When monoclinic Si₅C₃ [Cm, monoclinic] (+0.75% shear, axes [001] and [010]) is calculated with PBEsol, the density of states within about 0.2 eV of the Fermi level is 0.109 states/eV per atom, the energy relative to the unstrained cell is 0.254 meV/atom and the shear stress is 0.856 GPa. When hexagonal zinc sulphide ((0001) in-plane biaxial strain of -2%) is calculated with PBE, the strain normal to the (0001) plane is 1.174 %. When In3GaSe4 [P3m1] (+1% uniaxial strain along [11-20]) is calculated with HSE06@PBE, the calculated smallest direct gap is 0.911 eV. We ran PBE+D3(BJ) on orthorhombic ordered Mo₀.₇₅W₀.₂₅Se₂ [Pmm2, orthorhombic] ((010) in-plane biaxial strain of -0.75%) and found that its lattice constant a is 3.252 Å, its lattice constant b is 12.76 Å, its lattice constant c is 5.632 Å, its density is 7.838 g/cm³, its mean distance to the nearest neighbour is 2.523 Å and its shortest distance from Se to its first shell of neighbours is 2.521 Å. When cubic Sr₃AsCl₃ [Pm3̄m, cubic] is calculated with PBE+D3, the mean electron effective mass is 0.41 m_e. When tetragonal Sc₂TaVO₈ [I4̄, tetragonal] (-3% (001) biaxial strain, out-of-plane dimension fixed) is calculated with r2SCAN, the mean distance to the nearest neighbour is 1.845 Å, the shortest distance from O to its first shell of neighbours is 1.715 Å and the longest distance from O to its first shell of neighbours is 2.183 Å. We ran r2SCAN+D3(BJ) on CdZnCl2Br2 [Cm] (+1% biaxial strain in the (100) plane) and found that its mean electron effective mass is 0.33 m_e. When vacancy-ordered double perovskite cesium hexaiodostannate (uniaxial strain ∥ [111]: -2.25%, transverse dimensions constant) is calculated with TPSS, the calculated smallest direct gap is 0.311 eV.